Computed values

r²SCAN gives an O vacancy holding one H in amorphous InGaZnO4 (cooled at 270 K/ps) (remark: a learned potential made the glass; not checked against measurements; leaves out levels buried in the valence band; some of its traps are shallow in r2SCAN, and may ionise in a larger cell) a std. dev. over sites of the occupied defect KS level, charge -1 of 0.36 eV.
HSE predicts that Li_{Hf} in monoclinic HfO2 (total spin moment of 1 μB in the 0 charge state and 0 μB in the -1 charge state) (remark: the host also self-traps holes; such energies were too low in their lab check) has an optical ionization energy (vertical) for hole detrapping from charge 0 of 3.11 eV.
r²SCAN gives an O atom (bonded to 2 Ga and 2 Zn; 2.98 Å from the defect) at interstitial H (charge -1; as H on metal; nearest metals Ga at 1.6 Å, Ga at 2.1 Å, Ga at 2.9 Å, Zn at 3.1 Å and Zn at 3.2 Å) in amorphous Ga-Zn oxide (Ga:Zn = 2:1) (remark: such values missed their lab check; a learned potential made the glass; usually not the lowest form at this charge; includes a lasting rearrangement of the glass; the sign means little, as η is near 1) a ¹⁷O quadrupole coupling C_Q (eQV_zz/h) of 4.26 MHz and a quadrupolar asymmetry of 0.92.
r2SCAN+rVV10//rev-vdW-DF2 predicts that the cleavage of adsorbed SiH2OCH(CH2N(CH3)2)(CH3) into surface-bound 1-dimethylamino-2-propoxide and SiH2 on the nickel-terminated (100) face of delta-Ni2Si (axes chosen so that b < a < c) (dmap: 1-dimethylamino-2-propoxide) (remark: not checked against measurements) has a reaction energy for separately adsorbed reactants and products of 0.36 eV.
RPBE//rev-vdW-DF2 gives the reaction CHCC* → CH* + C2* on Mo/Si-terminated tetragonal MoSi2(110) (remark: not checked against measurements) a reaction energy for separately adsorbed reactants and products of -0.87 eV.
ωB97M-V//ωB97X-D3(BJ) gives an intermediate of the gas-phase ligand exchange Cu(dmap)2 + BH3 → CuH(dmap) + BH2OCH(CH2N(CH3)2)(CH3) (doublet, with both the old and the new bonds; dmap: 1-dimethylamino-2-propoxide) (remark: not checked against measurements) an enthalpy relative to the separated reactants at 298 K of -142.0 kJ/mol.
binary-encounter-Bethe (BEB) theory on Hartree-Fock orbitals with an ωB97M-V threshold predicts that gaseous MoO2Cl(NEt2) (name: chloro(diethylamido)dioxomolybdenum) (remark: not checked against measurements; Hartree-Fock's electronic state may differ from DFT's) has a total electron ionization cross section at 70 eV of 20.4 Å², a total electron ionization cross section at 100 eV of 20.5 Å², a total electron ionization cross section at 200 eV of 16.9 Å², a total electron ionization cross section at 500 eV of 10.2 Å² and a total electron ionization cross section at 1000 eV of 6.25 Å².
rev-vdW-DF2 gives the dissociation of Mo(HI)N* into MoN* and HI* on Mo/N-terminated β-Mo2N(001) a Mo-I bond length in the transition state (breaking bond) of 3.29 angstrom, a rigid-slab imaginary frequency at the first-order saddle point, given as a positive number of 48 1/cm, a net QTAIM charge on the adsorbate in the transition state of -0.65 e and a zero-point energy correction to the forward activation energy of -0.03 eV.
LDA gives antipolar orthorhombic (Pbca) ZrO2 with Ge on 12.5% of the cation sites, with the dopants clustered on neighbouring sites (Zr28Ge4O64 supercell, cell shape and volume relaxed to zero stress) (remark: not checked against measurements) a shortest pseudocubic lattice parameter of 4.942 angstrom, a bpc (apc ≤ bpc ≤ cpc) of 4.998 angstrom and a longest pseudocubic axis of 5.202 angstrom.
harmonic transition-state theory on rev-vdW-DF2 predicts that the dissociation of adsorbed CH3CH2CHC into adsorbed CH3CHCHC and H on Rh(111) (remark: this method missed its lab check on barriers) has a log10 of the rate constant of the forward reaction in s⁻¹ at 200 °C of 6.2, a log10 of the rate constant of the forward reaction in s⁻¹ at 300 °C of 7.4, a log10 of the rate constant of the forward reaction in s⁻¹ at 400 °C of 8.2 and a log10(k_rev/s⁻¹) at 300 °C, per site at unit coverages of 6.9.
GGA-PBEsol gives the band of the Ge-H stretch of GeH bonded to Ge and two Si (2 modes per cell) on H:Si0.5Ge0.5(100)-2×1 with both atoms of every dimer singly H-terminated (cell area 1.2 nm²) (remark: one random arrangement of the alloy) an average interatomic distance in the bonds that stretch of 1.548 angstrom.
HISS gives Ga-site Tc in beta-Ga<sub>2</sub>O<sub>3</sub> (Ga sublattice position coordinated by 6 O atoms, mean separation 2.00 Å, total spin magnetization 3 μB (charge state +1), 2 μB (charge state 0)) a configuration-coordinate difference ΔQ between the q = +1 and q = 0 equilibrium geometries of 1.35 amu^½ Å and a largest shift in atomic position between the relaxed +1 and 0 charge states of 0.10 angstrom.
HSE06 on r2SCAN geometries gives a Ga atom (bonded to 4 O; 3.96 Å from the defect) at interstitial H (charge +1; as a hydroxyl; nearest metals Ga at 2.4 Å, Ga at 2.4 Å, Ga at 2.9 Å, Ga at 3.1 Å and Ga at 3.7 Å) in amorphous ternary oxide containing gallium and zinc in a mole ratio of 1 to 1 (remark: such values missed their lab check; a learned potential made the glass) a nuclear quadrupole coupling constant C_Q of ⁷¹Ga of 14.0 MHz.
ωB97X-D3(BJ) predicts that gaseous SiMe2(OEt) (name: ethoxodimethylsilicon) has a highest methyl ligand spin population (Hirshfeld) of 0.10 and a Hirshfeld spin population ρs(OEt) of 0.10.
r²SCAN gives Sn-doped wurtzite ZnO with Sn on 4.17% of cation sites and charge-compensating vacancies on 4.17% of cation sites (0 GPa, Zn44Sn2O48 quasirandom supercell, single configuration) (remark: not checked against measurements) a static dielectric constant perpendicular to c at fixed strain of 9.04 and a static dielectric constant along c at fixed strain of 12.22.
CCSD(T) with measured sublimation enthalpies and rev-vdW-DF2's formation energy of the solid predicts that the reaction Pt(CH3)3Cp(g) + 5/2 SiH2Cl2(g) → PtSi(s) + CpH(g) + 3/2 SiCl2(g) + 3/2 C2H4(g) + 5/2 H2(g) + 2 HCl(g) has a ΔrH(298 K) of 2.13 eV.
HSE gives wurtzite AlN alloyed with Ca and V at 8.33% and 4.17% of the cation sites, respectively (no applied stress, one SQS realization with cell contents Al42Ca4V2N48, uniformly poled (one domain)) (remark: the same calculation in r2SCAN+rVV10 missed its lab check) a d33 of 7.4 pm/V, a d31 of -2.9 pm/V, a d15 of -2.9 pm/V and a substrate-clamped piezoelectric response d33,f along c of 5.14 pm/V.
r2SCAN+rVV10//rev-vdW-DF2 predicts that the reaction Al(C2H5)2(Cp)* → Al(C2H5)2* + (Cp)* on Al/Ni-terminated NiAl(110) (remark: the same calculation in rev-vdW-DF2 missed its lab check; no saddle was found on the path) has a ΔE_max of the proposed path vs. adsorbed reactant of 0.20 eV and a barrier along the proposed path, relative to the gas-phase reactant of -1.52 eV.
r2SCAN+rVV10//rev-vdW-DF2 gives the dissociation of adsorbed BF3 into adsorbed BF2 and F on Mo(321) (remark: not checked against measurements) a reaction energy for separately adsorbed reactants and products of -0.56 eV.
HSE gives Mo_{Sb} in rhombohedral Sb2Te3 (space group R-3m) (remark: this method missed its lab check) a sole stable charge state of 0.00 e.
ωB97M-V//ωB97X-D3(BJ) gives the production of OH⁻ plus YH2 by dissociative attachment of a free electron to vapor-phase YH2(OH) (remark: not checked against measurements) a thermochemical threshold Eth(0 K) of 3.96 eV.
HSE06 on r2SCAN geometries gives an O atom (bonded to 2 In, 1 Ga and 1 Zn; 2.82 Å from the defect) at an O vacancy holding one H (charge +1; as H on metal; the missing O was bonded to 1 In, 1 Ga and 2 Zn; nearest metals Zn at 2.0 Å, Zn at 2.0 Å, In at 2.5 Å, Ga at 2.9 Å and Ga at 3.2 Å) in amorphous phase of In-Ga-Zn-O with 3:1:2 cation stoichiometry (remark: such values missed their lab check; a learned potential made the glass; the sign means little, as η is near 1) a ¹⁷O quadrupole coupling C_Q (eQV_zz/h) of 3.53 MHz.
BEEF-vdW on rev-vdW-DF2 geometries gives an ordered monolayer of the amine C12H27N (R-NH2 → RNH2*, R = dodecyl) on clean Ru(0001) (coverage 4.54 molecules nm⁻², 2 per surface cell) (remark: this kind of calculation missed its lab check; such changes were mostly too negative) a ΔΦ of -2.78 eV.
GGA-PBEsol predicts that a perovskite (BaTiO3)_8 cell with Y occupying 2 of the Ba positions and 1 more left vacant (lowest arrangement found, stress-free, space group P4mm, pseudocubic axes a ≤ b ≤ c, single domain at 0 K and fixed strain) (remark: the same calculation in r2SCAN+rVV10 missed its lab check; functionals give different forms of the perovskite cell; the cell is polar, so this may be a frozen ferroelectric's response) has a b-axis relative permittivity between −1 and +1 MV/cm of 51.9, an induced polarisation along the b axis at 1 MV/cm of 4.51 μC/cm2 and an ESD at 1 MV/cm along b of 2.24 J/cm³.
RPBE//rev-vdW-DF2 predicts that SiH2Cl2 adsorbed on Si-terminated TaSi2(10-12) (remark: the same calculation in rev-vdW-DF2 missed its lab check; some starts fell apart, so it may be short-lived) has an adsorption energy ΔE_ads (exothermic negative) of 0.03 eV and a formation energy relative to HCl(g), SiH4(g) and H2(g) of -1.40 eV.
rev-vdW-DF2 gives the decomposition of surface-bound Al(C2H5)Cl to surface-bound AlCl and C2H5 on aluminum-terminated RuAl(100) an Al-C bond length in the transition state (breaking bond) of 3.93 angstrom, a rigid-slab imaginary frequency at the first-order saddle point, given as a positive number of 37 1/cm, a net QTAIM charge on the adsorbate in the transition state of -1.28 e and a zero-point energy correction to the forward activation energy of -0.05 eV.
HSE06 (relaxed in HSE06) + transition-state theory with r2SCAN prefactors gives an O vacancy in amorphous In-Zn oxide (In:Zn = 1:5) (150-atom sample no. 1) (remark: a learned potential made the glass; not checked against measurements; corrected for the glass's own relaxation) a log10 of the defect diffusion coefficient in cm²/s at 100 °C, with the Fermi level at the CBM and trapping at charge 0 of -16.1, a log10 of the defect diffusion coefficient in cm²/s at 200 °C, with the Fermi level at the CBM and trapping at charge 0 of -12.9, a log10 of the defect diffusion coefficient in cm²/s at 300 °C, with the Fermi level at the CBM and trapping at charge 0 of -10.7 and a log10 of the defect diffusion coefficient in cm²/s at 400 °C, with the Fermi level at the CBM and trapping at charge 0 of -9.2.
r2SCAN+rVV10 predicts that the reaction Si-CH3 + H2S → Si-SH + CH4 of one molecule with one Si-CH3 bond in a-SiCN:H with 39 at.% H (modeled as Si36N22C28H54) (single representative site, Si-C length 1.86 Å, attacked Si coordination 2 N + 2 C, leaving C coordination 3 H + 1 Si, angles at C of 110, 111 and 112 deg to the bond, intact molecule beside it) (remark: the glass is a bond-switching model) has an internuclear distance r between the attacked silicon and the leaving carbon of 1.85 angstrom, a Si–S distance (attacked atom to the molecule's S) of 4.73 angstrom, a S(molecule)–H(transferred) distance of 1.35 angstrom and a distance between the leaving-group carbon and the transferring hydrogen of 6.34 angstrom.
DLPNO-CCSD(T)/CBS//B3LYP-D4 plus ωB97M-V/SMD solvation predicts that the cleavage of the Ge–Si bond by HF in water for the GeF3-SiH3 cluster model of SiGe (3 extra explicit H2O, [etchant] = 1 M, associative pathway) (remark: this method missed its lab check; ωB97M-V's barriers for Ge and SiGe are far above those from measured etch rates) has a Gibbs energy of activation at 25 °C taken as the largest increase from the reactants or any preceding minimum of 210.8 kJ/mol and a log10 k (Eyring, per bond, k in s⁻¹, 25 °C, 1 M etchant) of -24.1.
r2SCAN + a Boltzmann size-effect model gives Al8Mo3 (space group C2/m) ((100)-oriented single crystal, current direction [010], completely diffuse boundary scattering at the surfaces) (remark: not checked against measurements; its bulk resistivity comes from a calculation that missed its lab check; it has a gap in HSE06, so may be no metal) an electrical resistivity at T = 295 K for a square cross-section interconnect line with 5 nm width of 2140 micro-ohm cm, an electrical resistivity at T = 295 K for a square cross-section interconnect line with 10 nm width of 1350 micro-ohm cm and an electrical resistivity at T = 295 K for a square cross-section interconnect line with 20 nm width of 906 micro-ohm cm.
binary-encounter-Bethe (BEB) theory on Hartree-Fock orbitals with an ωB97M-V threshold predicts that gaseous RuCp(SiH3)(CO)2 (name: dicarbonyl(cyclopentadienyl)(silyl)ruthenium) (remark: not checked against measurements; Hartree-Fock's electronic state may differ from DFT's) has a total electron ionization cross section at 10 eV of 0.328 Å², a total electron ionization cross section at 12 eV of 1.19 Å², a total electron ionization cross section at 15 eV of 3.35 Å², a total electron ionization cross section at 20 eV of 7.82 Å², a total electron ionization cross section at 30 eV of 15.4 Å² and a total electron ionization cross section at 50 eV of 22.0 Å².
GGA-PBEsol gives the coincidence interface of Ir(111) with TiN(001) (16:11 surface unit cells, twist angle 4.3°, in-plane strain in TiN of 3.6% and 0.3%) (remark: not checked against measurements; an idealized interface; the partner is strained, as a thick film wouldn't be; a lower structure may exist) a cleavage work within the iridium, leaving the interfacial iridium layer attached of 4.49 J/m2.